According to r²SCAN, an O vacancy next to 2 N incorporated in place of 2 O near the interface of an amorphous SiO₂ film on amorphous InGaZnO₄ in model 2 (2.3 Å from interface 1 on the amorphous InGaZnO₄ side) (remark: one site in one model; a metastable level in HSE06; the glass itself may hold the carrier; the defect moves or rebonds away from this site; includes a wider rearrangement of the stack; the same calculation in HSE06 missed its lab check) has an Et − Ev (+1/0), a-InGaZnO₄ of 0.75 eV.